According to optB88-vdW//rev-vdW-DF2, the reaction CN* → C* + N* on Ni-terminated δ-Ni2Si(100) (axes b < a < c) (remark: not checked against measurements) has a reaction energy (each species adsorbed separately) of 1.59 eV. At the DFT (r2SCAN) level, sodium incorporated on the silicon sublattice (NaSi) in low quartz (silicon(IV) oxide) shows a distance from the Na atom to its nearest neighbour, O (charge -1) of 2.16 Å, a displacement of the Na atom from the lattice site (charge -1) of 1.64 Å, a distance from the Na atom to its nearest neighbour, O (charge -2) of 2.08 Å, a displacement of the Na atom from the lattice site (charge -2) of 0.20 Å, a distance from the Na atom to its nearest neighbour, O (charge -3) of 2.10 Å and a displacement of the Na atom from the lattice site (charge -3) of 0.31 Å. According to hybrid DFT (HSE06), the oxygen–oxygen complex (O_{i}–O_{i}) in hafnium zirconate [Pc, monoclinic] (polar orthorhombic phase, Hf and Zr in alternate (001) planes, charge +1, spin 1/2, about C1 symmetry, nucleus: O with 1 O at 1.32 Å, 2 Hf at 2.15 to 2.20 Å and 1 Zr at 2.82 Å, part of the defect, 1.32 Å from the atom with the most spin) (remark: this charge is never the stable one) has a net p spin on the atom (in its PAW sphere) of 0.272 electrons. According to HSE06 on r²SCAN geometries, an O atom (neighbours Zn at 1.91 Å (which has 5 O), Zn at 1.94 Å (4 O), In at 2.15 Å (4 O); 2.87 Å from the defect) at an O vacancy (charge +1; the missing O was bonded to 3 In; nearest metals In at 1.5 Å, In at 1.9 Å, In at 3.4 Å, Zn at 3.5 Å and In at 3.5 Å) in non-crystalline In-Zn oxide of metal composition In:Zn = 2:1 (remark: not checked against measurements; a learned potential made the glass; it may ionize in a larger cell; this form is never the stable one in HSE06) has an isotropic ¹⁷O hyperfine coupling of -44.6 MHz, a principal ¹⁷O hyperfine value (smallest in size) of -33.3 MHz, a principal ¹⁷O hyperfine value (middle in size) of -33.7 MHz and a principal ¹⁷O hyperfine value (largest in size) of -66.9 MHz.